Relaxed structures from a DFT study of Co on Pt's site at the 1/2⟨110⟩ 60° dislocation in Pt (Fm-3m)

They can include metastable forms and reference structures, such as a clean host or a free molecule. Learned potentials proposed many of the starting structures, and made any amorphous part.

The defect in the dipole's cell (CoPt629, net moment 3.7 μB), relaxed in PBEsol with the first 426 atoms held:
630
Lattice="42.2779 0 -0.6929 1.1936 27.1104 0.6847 0 0 8.3149" pbc="T T T"
Pt 24.826 0.915 -0.37
Pt 19.886 1.14 -0.294
Pt 26.504 3.087 -0.287
Pt 14.929 1.365 -0.198
Pt 28.166 5.28 -0.194
Pt 23.306 5.441 -0.23
Pt 25.012 7.633 -0.173
Pt 39.349 7.726 -0.17
Pt 31.406 2.979 -0.138
Pt 41.211 3.319 -0.053
Pt 33.006 5.25 -0.098
Pt 37.839 5.403 -0.083
Pt 29.799 7.508 -0.136
Pt 34.577 7.553 -0.115
Pt 26.667 9.852 -0.117
Pt 36.293 3.096 -0.031
Pt 23.578 12.271 -0.046
Pt 20.491 14.74 0.061
Pt 22.11 16.962 0.119
Pt 6.497 8.136 0.16
Pt 23.827 19.183 0.162
Pt 19.104 19.406 0.208
Pt 20.867 21.591 0.25
Pt 3.283 10.302 0.276
Pt 22.611 23.738 0.27
Pt 24.325 25.874 0.278
Pt 1.832 7.935 0.397
Pt 19.376 26.111 0.375
Pt 3.902 3.552 0.641
Pt 0.425 5.613 0.55
Pt 2.385 1.282 0.67
Pt 5.384 5.79 0.67
Pt 7.409 1.505 0.841
Pt 27.291 0.828 1.023
Pt 22.359 1.022 1.047
Pt 17.409 1.259 1.143
Pt 24.053 3.176 1.091
Pt 12.444 1.446 1.191
Pt 28.954 3.017 1.151
Pt 19.124 3.394 1.151
Pt 9.064 3.68 1.159
Pt 30.59 5.237 1.244
Pt 25.738 5.352 1.16
Pt 20.866 5.542 1.173
Pt 15.929 5.752 1.247
Pt 27.405 7.556 1.227
Pt 22.625 7.728 1.214
Pt 41.734 7.829 1.162
Pt 33.849 3.011 1.324
Pt 14.135 3.605 1.255
Pt 35.419 5.313 1.308
Pt 40.266 5.507 1.277
Pt 10.762 5.854 1.346
Pt 32.19 7.507 1.269
Pt 36.963 7.631 1.253
Pt 17.899 7.949 1.26
Pt 13.284 8.148 1.343
Pt 24.306 9.941 1.27
Pt 19.616 10.17 1.302
Pt 25.925 12.167 1.324
Pt 42.171 1.156 1.377
Pt 38.747 3.204 1.353
Pt 8.763 8.133 1.436
Pt 14.958 10.408 1.369
Pt 21.236 12.392 1.36
Pt 16.558 12.638 1.411
Pt 22.828 14.614 1.423
Pt 2.049 26.11 1.411
Pt 7.009 26.345 1.436
Pt 10.299 10.499 1.458
Pt 11.866 12.784 1.473
Pt 18.149 14.861 1.467
Pt 13.451 15.044 1.499
Pt 8.742 15.061 1.545
Pt 19.773 17.083 1.526
Pt 15.062 17.283 1.539
Pt 10.327 17.362 1.539
Pt 7.154 19.589 1.536
Pt 3.893 21.74 1.505
Pt 8.726 21.892 1.52
Pt 5.439 24.047 1.453
Pt 5.625 10.413 1.583
Pt 7.17 12.741 1.56
Pt 4.032 14.919 1.631
Pt 5.595 17.263 1.58
Pt 21.477 19.298 1.577
Pt 16.719 19.502 1.596
Pt 11.931 19.631 1.558
Pt 23.322 21.483 1.603
Pt 13.566 21.857 1.617
Pt 25.098 23.625 1.606
Pt 10.327 24.161 1.561
Pt 4.186 8.041 1.68
Pt 0.937 10.184 1.742
Pt 2.468 12.557 1.679
Pt 18.426 21.693 1.653
Pt 20.14 23.853 1.695
Pt 15.229 24.049 1.711
Pt 21.849 25.993 1.715
Pt 11.971 26.372 1.709
Pt 16.908 26.219 1.792
Pt 2.878 5.714 1.933
Pt 1.406 3.435 2.005
Pt 4.893 1.414 2.082
Pt 6.46 3.672 2.175
Pt 24.826 0.915 2.402
Pt 19.886 1.14 2.478
Pt 9.943 1.492 2.474
Pt 26.504 3.087 2.484
Pt 21.594 3.28 2.498
Pt 23.306 5.441 2.541
Pt 14.929 1.365 2.573
Pt 31.406 2.979 2.634
Pt 16.637 3.508 2.587
Pt 28.166 5.28 2.577
Pt 18.411 5.65 2.59
Pt 8.079 5.824 2.644
Pt 29.799 7.508 2.636
Pt 25.012 7.633 2.599
Pt 39.349 7.726 2.602
Pt 20.252 7.835 2.617
Pt 36.293 3.096 2.741
Pt 41.211 3.319 2.719
Pt 11.615 3.668 2.662
Pt 33.006 5.25 2.674
Pt 37.839 5.403 2.688
Pt 13.394 5.828 2.683
Pt 34.577 7.553 2.657
Pt 15.576 8.061 2.684
Pt 26.667 9.852 2.654
Pt 21.955 10.049 2.667
Pt 17.285 10.295 2.717
Pt 23.578 12.271 2.726
Pt 11.017 8.177 2.773
Pt 12.629 10.482 2.798
Pt 18.898 12.518 2.77
Pt 14.214 12.732 2.826
Pt 20.491 14.74 2.833
Pt 2.986 23.939 2.84
Pt 4.534 26.236 2.789
Pt 6.497 8.136 2.932
Pt 7.97 10.47 2.898
Pt 9.519 12.784 2.899
Pt 15.803 14.967 2.87
Pt 11.096 15.078 2.904
Pt 22.11 16.962 2.891
Pt 17.423 17.193 2.923
Pt 7.96 17.331 2.938
Pt 12.695 17.344 2.923
Pt 23.827 19.183 2.934
Pt 4.767 19.512 2.939
Pt 9.541 19.634 2.925
Pt 6.312 21.83 2.886
Pt 11.142 21.902 2.95
Pt 7.883 24.131 2.87
Pt 9.486 26.403 2.935
Pt 3.283 10.302 3.048
Pt 4.817 12.664 3.001
Pt 6.387 15.004 2.968
Pt 19.104 19.406 2.98
Pt 14.325 19.58 2.967
Pt 20.867 21.591 3.021
Pt 15.994 21.783 3.035
Pt 22.611 23.738 3.042
Pt 12.779 24.121 3.044
Pt 24.325 25.874 3.05
Pt 17.681 23.958 3.103
Pt 19.376 26.111 3.147
Pt 1.832 7.935 3.169
Pt 14.443 26.308 3.173
Pt 0.425 5.613 3.322
Pt 2.385 1.282 3.441
Pt 3.902 3.552 3.412
Pt 5.385 5.79 3.442
Pt 7.409 1.505 3.613
Pt 27.291 0.828 3.794
Pt 22.359 1.022 3.818
Pt 17.409 1.259 3.915
Pt 28.954 3.017 3.923
Pt 24.053 3.176 3.863
Pt 19.124 3.394 3.923
Pt 9.064 3.68 3.931
Pt 25.738 5.352 3.931
Pt 20.866 5.543 3.944
Pt 41.734 7.829 3.933
Pt 12.444 1.446 3.963
Pt 14.135 3.605 4.027
Pt 30.59 5.237 4.016
Pt 40.266 5.507 4.048
Pt 15.929 5.752 4.018
Pt 32.19 7.507 4.04
Pt 27.405 7.556 3.998
Pt 36.963 7.631 4.025
Pt 22.625 7.728 3.986
Pt 17.9 7.949 4.032
Pt 24.306 9.941 4.042
Pt 42.171 1.156 4.149
Pt 33.849 3.011 4.096
Pt 38.747 3.204 4.125
Pt 35.419 5.313 4.079
Pt 10.763 5.854 4.118
Pt 13.284 8.148 4.114
Pt 19.616 10.17 4.074
Pt 14.958 10.408 4.14
Pt 25.925 12.167 4.095
Pt 21.236 12.392 4.132
Pt 8.763 8.133 4.208
Pt 10.299 10.499 4.23
Pt 16.558 12.638 4.183
Pt 11.866 12.784 4.245
Pt 22.828 14.614 4.195
Pt 18.149 14.861 4.239
Pt 5.439 24.047 4.225
Pt 2.049 26.11 4.182
Pt 7.009 26.345 4.208
Pt 7.17 12.741 4.331
Pt 13.451 15.044 4.271
Pt 8.742 15.061 4.316
Pt 19.773 17.083 4.298
Pt 15.062 17.283 4.311
Pt 10.327 17.362 4.311
Pt 21.477 19.298 4.349
Pt 7.153 19.589 4.308
Pt 11.931 19.631 4.33
Pt 3.893 21.74 4.277
Pt 8.726 21.892 4.292
Pt 10.327 24.161 4.332
Pt 5.625 10.413 4.355
Pt 2.468 12.557 4.45
Pt 4.032 14.919 4.403
Pt 5.595 17.263 4.352
Pt 16.719 19.502 4.367
Pt 23.322 21.483 4.375
Pt 18.426 21.693 4.425
Pt 13.566 21.857 4.389
Pt 25.097 23.625 4.377
Pt 4.186 8.041 4.452
Pt 0.937 10.184 4.514
Pt 20.14 23.853 4.467
Pt 15.229 24.049 4.482
Pt 21.849 25.992 4.487
Pt 11.971 26.372 4.48
Pt 16.908 26.219 4.564
Pt 2.878 5.714 4.705
Pt 1.406 3.435 4.777
Pt 4.894 1.414 4.854
Pt 6.46 3.672 4.947
Pt 24.826 0.915 5.174
Pt 19.886 1.14 5.25
Pt 9.943 1.492 5.246
Pt 14.929 1.365 5.345
Pt 26.504 3.087 5.256
Pt 21.594 3.28 5.27
Pt 28.166 5.28 5.349
Pt 23.306 5.441 5.313
Pt 31.406 2.979 5.406
Pt 16.638 3.508 5.359
Pt 11.615 3.668 5.433
Pt 33.006 5.25 5.445
Pt 18.412 5.65 5.362
Pt 8.079 5.824 5.416
Pt 29.799 7.508 5.408
Pt 25.012 7.633 5.37
Pt 34.577 7.553 5.428
Pt 39.349 7.726 5.373
Pt 20.252 7.835 5.389
Pt 26.667 9.852 5.426
Pt 21.955 10.049 5.439
Pt 36.293 3.096 5.513
Pt 41.211 3.319 5.491
Pt 37.839 5.403 5.46
Pt 13.394 5.828 5.455
Pt 15.576 8.061 5.456
Pt 11.017 8.177 5.545
Pt 17.285 10.295 5.489
Pt 23.578 12.271 5.498
Pt 18.898 12.518 5.542
Pt 12.629 10.482 5.569
Pt 14.214 12.732 5.597
Pt 20.491 14.74 5.604
Pt 15.803 14.967 5.641
Pt 2.986 23.939 5.612
Pt 7.883 24.131 5.642
Pt 4.534 26.236 5.56
Pt 6.497 8.136 5.703
Pt 7.97 10.47 5.67
Pt 9.519 12.784 5.67
Pt 6.387 15.004 5.739
Pt 11.096 15.078 5.675
Pt 22.11 16.962 5.663
Pt 17.423 17.193 5.695
Pt 7.96 17.331 5.71
Pt 12.695 17.344 5.695
Pt 23.827 19.183 5.705
Pt 4.767 19.512 5.711
Pt 9.541 19.634 5.697
Pt 14.325 19.58 5.739
Pt 6.312 21.83 5.658
Pt 11.142 21.902 5.722
Pt 9.486 26.403 5.706
Pt 3.283 10.302 5.819
Pt 4.817 12.664 5.772
Pt 19.104 19.406 5.751
Pt 20.867 21.591 5.793
Pt 15.994 21.783 5.807
Pt 22.61 23.738 5.813
Pt 12.779 24.121 5.815
Pt 24.325 25.874 5.822
Pt 1.832 7.935 5.94
Pt 17.68 23.958 5.875
Pt 19.376 26.111 5.919
Pt 14.443 26.308 5.944
Pt 0.425 5.613 6.093
Pt 2.385 1.282 6.213
Pt 3.902 3.552 6.184
Pt 5.385 5.79 6.213
Pt 7.409 1.505 6.384
Pt 27.291 0.828 6.566
Pt 22.359 1.022 6.59
Pt 24.053 3.176 6.634
Pt 17.409 1.259 6.687
Pt 12.444 1.446 6.735
Pt 28.954 3.017 6.695
Pt 19.124 3.394 6.695
Pt 9.064 3.68 6.702
Pt 25.738 5.352 6.703
Pt 20.866 5.543 6.716
Pt 41.734 7.829 6.705
Pt 14.135 3.605 6.798
Pt 30.59 5.237 6.788
Pt 40.266 5.507 6.82
Pt 15.929 5.752 6.79
Pt 32.19 7.507 6.812
Pt 27.405 7.556 6.77
Pt 36.963 7.631 6.797
Pt 22.625 7.728 6.758
Pt 17.9 7.949 6.803
Pt 24.306 9.941 6.814
Pt 19.616 10.17 6.846
Pt 42.171 1.156 6.921
Pt 33.849 3.011 6.867
Pt 38.747 3.204 6.897
Pt 35.419 5.313 6.851
Pt 10.762 5.854 6.889
Pt 13.284 8.148 6.886
Pt 14.958 10.408 6.912
Pt 25.925 12.167 6.867
Pt 21.236 12.392 6.904
Pt 8.763 8.133 6.98
Pt 10.299 10.499 7.002
Pt 16.558 12.638 6.954
Pt 11.866 12.784 7.017
Pt 22.828 14.614 6.966
Pt 18.149 14.861 7.011
Pt 13.451 15.044 7.042
Pt 3.893 21.74 7.048
Pt 5.439 24.047 6.996
Pt 2.049 26.11 6.954
Pt 7.009 26.345 6.979
Pt 5.625 10.413 7.126
Pt 7.17 12.741 7.103
Pt 8.742 15.061 7.088
Pt 19.773 17.083 7.07
Pt 5.595 17.263 7.123
Pt 15.062 17.283 7.083
Pt 10.327 17.362 7.083
Pt 21.477 19.298 7.12
Pt 16.719 19.502 7.139
Pt 7.153 19.589 7.08
Pt 11.931 19.631 7.101
Pt 23.322 21.483 7.147
Pt 8.726 21.892 7.063
Pt 25.097 23.625 7.149
Pt 10.327 24.161 7.104
Pt 4.186 8.041 7.224
Pt 2.468 12.557 7.222
Pt 4.032 14.919 7.174
Pt 18.426 21.693 7.196
Pt 13.566 21.857 7.16
Pt 20.14 23.853 7.239
Pt 0.937 10.184 7.286
Pt 15.229 24.049 7.254
Pt 21.849 25.992 7.259
Pt 16.908 26.219 7.336
Pt 11.971 26.372 7.252
Pt 1.406 3.435 7.549
Pt 2.878 5.714 7.477
Pt 4.893 1.414 7.625
Pt 6.46 3.672 7.718
Pt 9.943 1.492 8.018
Pt 21.594 3.28 8.042
Pt 16.637 3.508 8.131
Pt 18.411 5.65 8.134
Pt 11.615 3.668 8.205
Pt 8.079 5.824 8.187
Pt 13.393 5.828 8.227
Pt 20.252 7.835 8.16
Pt 15.576 8.061 8.227
Pt 21.955 10.049 8.211
Pt 11.017 8.177 8.317
Pt 17.285 10.295 8.261
Pt 12.629 10.482 8.341
Pt 18.898 12.518 8.314
Pt 4.533 26.236 8.332
Pt 7.97 10.47 8.442
Pt 14.214 12.732 8.369
Pt 9.519 12.784 8.442
Pt 15.803 14.967 8.413
Pt 11.096 15.078 8.447
Pt 6.312 21.83 8.429
Pt 2.986 23.939 8.384
Pt 7.883 24.131 8.414
Pt 4.817 12.664 8.544
Pt 6.387 15.004 8.511
Pt 17.423 17.193 8.467
Pt 7.96 17.331 8.482
Pt 12.695 17.344 8.467
Pt 4.767 19.512 8.483
Pt 9.541 19.634 8.468
Pt 14.325 19.58 8.511
Pt 11.142 21.902 8.493
Pt 9.485 26.403 8.478
Pt 15.994 21.783 8.578
Pt 17.68 23.958 8.647
Pt 12.779 24.121 8.587
Pt 14.443 26.308 8.716
Pt 29.762 0.767 -0.287
Pt 40.859 10.076 -0.265
Pt 42.398 12.444 -0.336
Pt 39.258 14.596 -0.262
Pt 36.135 9.885 -0.16
Pt 37.696 12.236 -0.212
Pt 31.405 9.777 -0.117
Pt 28.277 12.093 -0.077
Pt 32.99 12.084 -0.124
Pt 29.862 14.353 -0.052
Pt 34.559 14.422 -0.142
Pt 34.723 0.794 -0.013
Pt 39.682 1.032 0.012
Pt 25.169 14.498 0.011
Pt 31.435 16.639 -0.04
Pt 33.006 18.992 -0.043
Pt 26.772 16.73 0.054
Pt 28.459 18.988 0.076
Pt 30.977 21.277 0.073
Pt 25.806 21.381 0.175
Pt 27.601 23.53 0.167
Pt 29.291 25.691 0.231
Pt 32.666 23.458 0.255
Pt 34.322 25.629 0.581
Pt 36.33 21.354 0.751
Pt 37.823 23.586 0.786
Pt 42.796 23.824 0.78
Pt 39.343 25.858 0.753
Pt 41.3 21.53 0.868
Pt 39.878 19.212 1.006
Pt 40.048 12.334 1.113
Pt 41.606 14.706 1.059
Pt 38.431 16.859 1.13
Pt 38.499 9.971 1.18
Pt 35.344 12.147 1.222
Pt 36.909 14.491 1.188
Pt 35.241 19.002 1.211
Pt 32.249 0.737 1.26
Pt 29.035 9.793 1.271
Pt 33.771 9.813 1.254
Pt 30.634 12.06 1.289
Pt 32.21 14.356 1.293
Pt 33.758 16.674 1.292
Pt 37.198 0.906 1.406
Pt 27.514 14.405 1.368
Pt 29.101 16.655 1.395
Pt 30.728 18.956 1.418
Pt 24.443 16.84 1.476
Pt 26.162 19.073 1.511
Pt 28.341 21.306 1.508
Pt 33.642 21.305 1.526
Pt 30.119 23.468 1.53
Pt 2.378 19.419 1.586
Pt 26.806 25.77 1.62
Pt 0.866 17.073 1.679
Pt 31.789 25.649 1.718
Pt 35.265 23.464 2.022
Pt 36.837 25.725 2.114
Pt 41.838 25.986 2.124
Pt 40.322 23.706 2.189
Pt 42.269 19.317 2.327
Pt 38.849 21.426 2.26
Pt 42.397 12.443 2.436
Pt 40.783 16.964 2.439
Pt 29.762 0.767 2.485
Pt 40.859 10.075 2.507
Pt 39.256 14.593 2.508
Pt 37.527 19.106 2.499
Pt 36.135 9.881 2.612
Pt 32.989 12.083 2.648
Pt 37.698 12.223 2.56
Pt 34.558 14.406 2.632
Pt 36.098 16.739 2.606
Pt 31.405 9.779 2.654
Pt 28.278 12.093 2.695
Pt 29.862 14.353 2.72
Pt 31.429 16.64 2.734
Pt 32.997 18.998 2.744
Pt 34.723 0.795 2.759
Pt 39.683 1.031 2.784
Pt 25.169 14.498 2.782
Pt 26.772 16.729 2.826
Pt 30.964 21.278 2.844
Pt 28.462 18.989 2.854
Pt 25.804 21.381 2.946
Pt 1.463 21.639 2.913
Pt 27.6 23.529 2.938
Pt 3.229 17.175 3.008
Pt 32.665 23.458 3.025
Pt 29.29 25.691 3.002
Pt 1.678 14.816 3.074
Pt 34.324 25.632 3.355
Pt 36.341 21.345 3.524
Pt 39.344 25.858 3.526
Pt 41.301 21.53 3.641
Pt 37.825 23.585 3.557
Pt 42.796 23.824 3.553
Pt 41.605 14.705 3.829
Pt 39.892 19.211 3.781
Pt 40.048 12.332 3.885
Pt 38.437 16.848 3.909
Pt 32.249 0.735 4.032
Pt 29.035 9.793 4.042
Pt 33.771 9.814 4.027
Pt 38.498 9.971 3.954
Pt 35.343 12.145 3.997
Pt 36.908 14.487 3.96
Pt 30.634 12.061 4.062
Pt 27.514 14.405 4.14
Pt 32.21 14.358 4.066
Pt 33.756 16.679 4.064
Pt 35.234 19.009 4.066
Pt 37.196 0.904 4.178
Pt 29.103 16.656 4.169
Pt 24.443 16.84 4.248
Pt 30.746 18.957 4.193
Pt 26.16 19.073 4.28
Pt 28.337 21.307 4.282
Pt 33.638 21.308 4.297
Pt 30.119 23.469 4.301
Pt 0.865 17.072 4.449
Pt 2.377 19.419 4.357
Pt 26.805 25.77 4.392
Pt 31.79 25.648 4.488
Pt 35.271 23.451 4.797
Pt 36.835 25.72 4.887
Pt 41.834 25.983 4.896
Pt 38.825 21.415 5.035
Pt 40.308 23.698 4.963
Pt 42.269 19.317 5.102
Pt 42.398 12.444 5.207
Pt 40.787 16.965 5.212
Pt 29.763 0.767 5.257
Pt 40.859 10.075 5.279
Pt 37.696 12.234 5.333
Pt 39.258 14.592 5.28
Pt 37.521 19.095 5.286
Pt 31.405 9.778 5.426
Pt 36.135 9.884 5.384
Pt 32.989 12.084 5.42
Pt 34.558 14.42 5.405
Pt 36.09 16.768 5.39
Pt 34.723 0.793 5.531
Pt 28.277 12.093 5.466
Pt 29.863 14.353 5.492
Pt 31.439 16.641 5.507
Pt 39.678 1.028 5.555
Pt 25.169 14.498 5.554
Pt 26.773 16.73 5.597
Pt 28.461 18.988 5.622
Pt 33.038 19.012 5.56
Pt 30.958 21.279 5.616
Pt 25.804 21.381 5.718
Pt 1.462 21.638 5.685
Pt 27.6 23.53 5.71
Pt 1.677 14.816 5.846
Pt 3.228 17.175 5.779
Pt 32.668 23.455 5.797
Pt 29.291 25.69 5.774
Pt 34.323 25.627 6.126
Pt 36.268 21.261 6.303
Pt 37.8 23.562 6.333
Pt 42.792 23.823 6.324
Pt 39.335 25.851 6.297
Pt 41.293 21.529 6.41
Pt 41.606 14.706 6.601
Pt 39.882 19.21 6.557
Pt 38.498 9.975 6.725
Pt 40.048 12.334 6.657
Pt 36.907 14.503 6.732
Pt 38.442 16.851 6.681
Pt 32.249 0.735 6.803
Pt 29.035 9.793 6.814
Pt 33.771 9.814 6.798
Pt 30.632 12.058 6.833
Pt 35.343 12.152 6.768
Pt 32.21 14.355 6.837
Pt 33.771 16.705 6.834
Co 35.243 18.939 6.795
Pt 37.196 0.904 6.949
Pt 27.514 14.405 6.911
Pt 29.104 16.656 6.939
Pt 24.443 16.84 7.019
Pt 30.738 18.956 6.956
Pt 26.159 19.073 7.053
Pt 2.378 19.419 7.129
Pt 28.341 21.307 7.053
Pt 33.628 21.279 7.066
Pt 30.12 23.468 7.074
Pt 0.866 17.073 7.222
Pt 26.806 25.769 7.163
Pt 31.789 25.647 7.26
Pt 35.257 23.442 7.558
Pt 40.314 23.703 7.731
Pt 36.83 25.717 7.656
Pt 41.834 25.985 7.666
Pt 38.835 21.424 7.802
Pt 42.267 19.318 7.872
Pt 40.788 16.965 7.986
Pt 37.479 19.123 8.002
Pt 36.092 16.775 8.131
Pt 1.461 21.638 8.456
Pt 1.678 14.816 8.618
Pt 3.229 17.175 8.551
